DFT results

Ge(110), with one H on each top Ge atom, etch step (*Ge)(*GeH)2GeH + N2O(g) → (*Ge)(*GeH)GeH-O-*GeH + N2(g) (N2O inserting O into the Ge-Ge chain bond), 1.36 nm² cell / rev-vdW-DF2//r2SCAN+rVV10 (remark: not checked against measurements) / initial-state adsorption energy Ead (negative for binding) -0.14 eV / reaction energy from separated reactants to separated products -2.09 eV
a-SiO2 with an areal fluorine density of 4.1×10¹⁴ cm⁻², etch step (*O)2SiF2 + Cl(g) → (*O)SiClF2 + *O• (Cl• breaking the Si-O back bond, from the Si side; once the site has reacted with 1 HF), 1.45 nm² cell, Si site starting with 1.56 and 1.57 Å bonds to F and 1.60 and 1.60 Å bonds to O / ωB97M-V//r2SCAN+rVV10 (remark: not checked against measurements; one patch of a glass that a learned potential made; one site of one small amorphous model; the surface is metastable, as it has a lower form; without the halogen atom's spin-orbit coupling) / binding energy of the reactant on the surface before reaction (negative if bound) -0.31 eV
Si(111) with a single bromine atom chemisorbed on each first-layer silicon atom, etch step (*Si)3SiBr + NH3(g) → (*Si)3Si(NH2) + HBr(g) (NH3 replacing Br), A_cell = 1.15 nm² / r2SCAN+rVV10 (remark: not checked against measurements) / initial-state adsorption energy Ead (negative for binding) -0.15 eV / reaction energy from separated reactants to separated products 0.38 eV / ΔE (separated reactants → adsorbed products) 0.07 eV / desorption energy of the gas-phase product 0.31 eV